Calculated properties

Be at an Ta site in a-Ta50N32O18, arithmetic mean over sites | PBEsol on r2SCAN geometries (remark: not checked against measurements; a learned potential made the glass; some hops end in hardly any well; some hops don't start from their lowest state; sites were chosen for an easy hop of the host's atom) | vacancy-mediated migration barrier into an adjacent Ta vacancy 0.67 eV